| Crystal | Case | Method | Remark | High-frequency dielectric constant perpendicular to the c axis | ε∞ (E ∥ c) |
|---|---|---|---|---|---|
| Ca/Ti co-substituted wurtzite AlN with cation-site fractions of 8.33% Ca and 8.33% Ti | (0001) film, εxx = εyy = +1%, single SQS cell (Al40Ca4Ti4N48) | DFT-LDA | the same calculation in r2SCAN+rVV10 missed its lab check | 5.10 | 5.42 |
| wurtzite ZnO with 2.08% uncompensated vacancies on the oxygen sublattice | Zn48O47 supercell, zero stress | r2SCAN+rVV10 | this method missed its lab check | 4.41 | 4.49 |
| wz-Al0.75Sc0.25N with Ge and compensating vacancies on 6.25% and 2.08% of the cation lattice sites, respectively | 0 GPa, Al32Sc12Ge3N48 quasirandom supercell, single configuration | DFT-LDA | the same calculation in r2SCAN+rVV10 missed its lab check | 5.23 | 5.49 |
| wurtzite Ga0.75Sc0.25N with Lu on 2.08% of the cation sites | stress-free, one quasi-random Ga35Sc12LuN48 cell | r2SCAN meta-GGA | the same calculation in r2SCAN+rVV10 missed its lab check | 5.69 | 5.84 |
| B-doped wurtzite GaN with B on 2.08% of cation sites | 0 GPa, Ga47BN48 quasirandom supercell, single configuration | r2SCAN meta-GGA | the same calculation in r2SCAN+rVV10 missed its lab check | 5.37 | 5.54 |
| La-doped wurtzite Al0.83Sc0.17N with La on 8.33% of cation sites | 0 GPa, Al36Sc8La4N48 quasirandom supercell, single configuration | HSE06 hybrid DFT | the same calculation in r2SCAN+rVV10 missed its lab check | 4.85 | 4.99 |
| B-doped wurtzite AlN with B on 8.33% of cation sites | (0001) film, εxx = εyy = -2%, single SQS cell (Al44B4N48) | r2SCAN+rVV10 | this method missed its lab check | 4.21 | 4.47 |
| wurtzite Al0.75Sc0.25N with Ti on 12.5% of the cation sites and compensating vacancies on 4.17% of the cation sites | stress-free, one quasi-random Al28Sc12Ti6N48 cell | DFT-LDA | the same calculation in r2SCAN+rVV10 missed its lab check | 5.93 | 6.53 |